DFT (r2SCAN) predicts that trigonal calcium digermanide (P-3m1) has a density of 4.46 g/cc, a formation energy with respect to competing phases of 25 meV atom⁻¹, a cohesive energy of 3.82 eV atom⁻¹ and a D(EF) of 0.11 per eV per atom.

DFT (r2SCAN) gives rhombohedral Ti6TlB11 (R-3m) a density of 5.88 g/cc, a formation energy with respect to competing phases of 28 meV atom⁻¹, a cohesive energy of 6.46 eV atom⁻¹ and a D(EF) of 0.21 per eV per atom.

DFT (r2SCAN) gives beta-dimolybdenum nitride a density of 9.53 g/cc, a cohesive energy of 5.67 eV atom⁻¹ and a D(EF) of 0.675 per eV per atom. In experiments on Mo2N (I41/amd), the density is 9.3 g/cm³ (β, tetragonal).

DFT (r2SCAN) predicts that orthorhombic lithium zirconate (Fddd) has a density of 4.06 g/cc, a formation energy with respect to competing phases of 34 meV atom⁻¹ and a cohesive energy of 5.82 eV atom⁻¹. When Li2ZrO3 (C2/c) is measured, the density is 4150 kg/m³, or 4.15 g/cm³ (298 K, theoretical density).

DFT (PBEsol) predicts that monoclinic LiRh5In4 (C2/m) has a density of 10.44 g/cc, a formation energy with respect to competing phases of -5 meV atom⁻¹ and a D(EF) of 0.30 per eV per atom.

DFT (r2SCAN) gives trigonal Ti3CdTlB4 (P3m1) a density of 7.41 g/cc, a cohesive energy of 5.36 eV atom⁻¹ and a D(EF) of 0.502 per eV per atom.

r2SCAN+rVV10 gives tetragonal Li3TaSe4 (I-42m) a density of 4.35 g/cc and a cohesive energy of 4.13 eV atom⁻¹.

DFT (r2SCAN) predicts that triclinic Ge2As2O7 (P-1) has a density of 3.86 g/cc, a formation energy with respect to competing phases of 76 meV atom⁻¹ and a cohesive energy of 4.53 eV atom⁻¹.

r2SCAN+rVV10 gives Sb6As8Te21 (P31c) a density of 6.00 g/cc, a formation energy with respect to competing phases of 32 meV atom⁻¹ and a cohesive energy of 2.71 eV atom⁻¹.

r2SCAN+rVV10 gives NdTa2O6F (Imma) a density of 7.27 g/cc and a formation energy with respect to competing phases of 80 meV atom⁻¹.

DFT (r2SCAN) predicts that cubic Nd2CdTe4 (Fd-3m) has a density of 5.69 g/cc and a formation energy with respect to competing phases of 50 meV atom⁻¹.

r2SCAN+rVV10 gives orthorhombic GeS (Pnma) a density of 4.12 g/cc, a formation energy with respect to competing phases of 20 meV atom⁻¹ and a cohesive energy of 3.85 eV atom⁻¹. Experimentally, it has a density of 4.24 g/cm³ (orthorhombic, single crystal, calculated from X-ray cell) and a cohesive energy of 715 kJ/mol, or 3.71 eV per atom (heats of formation).

DFT (r2SCAN) gives tetragonal Sr4LaBiSe4 (I4/m) a density of 5.20 g/cc, a formation energy with respect to competing phases of 54 meV atom⁻¹ and a cohesive energy of 4.46 eV atom⁻¹.

r2SCAN+rVV10 predicts that HgMo3Te6 (R3m) has a density of 7.93 g/cc, a formation energy with respect to competing phases of 11 meV atom⁻¹ and a cohesive energy of 3.61 eV atom⁻¹.

r2SCAN+rVV10 gives CdBi2 (Pnnm) a density of 9.63 g/cc, a formation energy with respect to competing phases of 77 meV atom⁻¹, a cohesive energy of 2.06 eV atom⁻¹ and a D(EF) of 0.47 per eV per atom.

DFT (r2SCAN) gives Hg2Te2O7 (C2/c) a density of 8.48 g/cc, a formation energy with respect to competing phases of 6 meV atom⁻¹ and a cohesive energy of 3.13 eV atom⁻¹.

r2SCAN+U gives trigonal Ni4GeO6 (P-3m1) a density of 6.23 g/cc and a formation energy with respect to competing phases of 1 meV atom⁻¹.

DFT (r2SCAN) predicts that hexagonal Sc2ZrN3 (P63/mmc) has a density of 5.33 g/cc, a formation energy with respect to competing phases of 55 meV atom⁻¹, a cohesive energy of 6.77 eV atom⁻¹ and a D(EF) of 0.05 per eV per atom.

DFT (r2SCAN) predicts that rhombohedral Li6Ga5N7 (R3m) has a density of 4.59 g/cc, a formation energy with respect to competing phases of 66 meV atom⁻¹ and a cohesive energy of 3.77 eV atom⁻¹.

DFT-LDA predicts that tetragonal Rh4Pt2Be5 (I4mm) has a density of 11.94 g/cc and a D(EF) of 0.56 per eV per atom.

r2SCAN+rVV10 predicts that K2AgSbS4 (I-4) has a density of 3.28 g/cc and a cohesive energy of 3.28 eV atom⁻¹.

DFT (r2SCAN) predicts that rhombohedral ScTl2B (R-3m) (non-spin-polarized) has a density of 9.45 g/cc, a cohesive energy of 3.94 eV atom⁻¹ and a D(EF) of 0.517 per eV per atom.

DFT (r2SCAN) gives zinkosite (zinc sulfate) a density of 3.91 g/cc, a formation energy with respect to competing phases of -50 meV atom⁻¹ and a cohesive energy of 4.20 eV atom⁻¹. In the lab, it shows a density of 3.8 g/cm³ and a cohesive energy of 2389 kJ/mol (enthalpy of atomisation at 298.15 K).

DFT (r2SCAN) gives VWC2 (P63/mmc) a density of 11.04 g/cc, a formation energy with respect to competing phases of 156 meV atom⁻¹, a cohesive energy of 7.20 eV atom⁻¹ and a D(EF) of 0.38 per eV per atom.

DFT (r2SCAN) predicts that Ta5N6 (P63/mcm) has a density of 13.53 g/cc, a formation energy with respect to competing phases of 18 meV atom⁻¹, a cohesive energy of 7.54 eV atom⁻¹ and a D(EF) of 0.35 per eV per atom.

DFT (r2SCAN) predicts that monoclinic TiTa5Re10N24 (C2/m) has a density of 11.90 g/cc, a formation energy with respect to competing phases of 28 meV atom⁻¹, a cohesive energy of 6.42 eV atom⁻¹ and a D(EF) of 0.24 per eV per atom.

DFT (r2SCAN) predicts that hexagonal CsCa2Cu9As5 (P-6m2) has a density of 6.30 g/cc, a formation energy with respect to competing phases of 9 meV atom⁻¹, a cohesive energy of 3.62 eV atom⁻¹ and a D(EF) of 0.13 per eV per atom.

r2SCAN+rVV10 gives Sr9C28O6 (P312) a density of 3.94 g/cc, a formation energy with respect to competing phases of 66 meV atom⁻¹, a cohesive energy of 6.65 eV atom⁻¹ and a D(EF) of 0.24 per eV per atom.

r2SCAN+rVV10 gives orthorhombic CuBSe2 (Pna21) a density of 5.75 g/cc and a cohesive energy of 4.15 eV atom⁻¹.

DFT (r2SCAN) gives tetragonal BiAlO4 (P-421m) a density of 7.40 g/cc, a formation energy with respect to competing phases of 92 meV atom⁻¹ and a cohesive energy of 4.72 eV atom⁻¹.

r2SCAN+rVV10 gives orthorhombic ordered Li2Hg0.25Cd0.75S2 (Cmm2) a density of 3.67 g/cc, a formation energy with respect to competing phases of 34 meV atom⁻¹ and a cohesive energy of 3.25 eV atom⁻¹.

DFT (r2SCAN) predicts that YNi3 (P-4m2) has a density of 7.82 g/cc, a formation energy with respect to competing phases of 64 meV atom⁻¹, a cohesive energy of 4.80 eV atom⁻¹ and a D(EF) of 0.86 per eV per atom.